Computed values

Task: estimate the DFT-r2SCAN result for orthorhombic Ni2FeO2(BO3) (Pbam).
Answer: E_f -1.73 eV per atom

Task: estimate the r2SCAN+U result for trigonal Mn3Fe2SiO8 (P3m1).
Answer: E_f -2.04 eV per atom

Q: What does DFT-PBE give for Heusler Rh2MnPb?
A: The E_f is -0.07 eV per atom.

Q: What does DFT-r2SCAN give for hexagonal Sc3NiAl4Si (P-6)?
A: The E_f is -0.68 eV per atom.

Q: What does DFT-r2SCAN give for hexagonal LaPt2Al (P63/mmc)?
A: The E_f is -1.20 eV per atom.

Task: estimate the DFT-r2SCAN result for orthorhombic VMn6Ir6 (Cmmm).
Answer: E_f -0.41 eV per atom

Task: estimate the r2SCAN+U result for orthorhombic LiCoF4 (Pnc2).
Answer: E_f -2.52 eV per atom

Q: What does DFT-HSE06 give for orthorhombic BaCuThPS2 (Cmcm)?
A: The E_f is -1.69 eV per atom.

Task: estimate the r2SCAN+U result for monoclinic Be4Al5Mo3O16 (Pm).
Answer: E_f -2.91 eV per atom

Q: What does r2SCAN+U give for monoclinic dibarium ferrite (P21/m)?
A: The E_f is -2.28 eV per atom.

Task: estimate the r2SCAN+rVV10 result for triclinic Na4Ge2Te5 (P-1).
Answer: E_f -0.70 eV per atom

Q: What does DFT-r2SCAN give for orthorhombic Dy3Au4Si4 (Immm)?
A: The E_f is -0.79 eV per atom.

Task: estimate the DFT-r2SCAN result for cubic LuCuSn (F-43m).
Answer: E_f -0.62 eV per atom

In experiments on HPO3 (phase not stated), the formation enthalpy is -226.6 kcal/mol.
Q: What does r2SCAN+rVV10 give for orthorhombic HPO3 (P212121)?
A: The E_f is -1.91 eV per atom.

Q: What does DFT-PBEsol give for orthorhombic Ba4SrCdBi4 (I222)?
A: The E_f is -0.82 eV per atom.

Task: estimate the r2SCAN+U result for monoclinic Co2V4O13 (C2/m).
Answer: E_f -1.97 eV per atom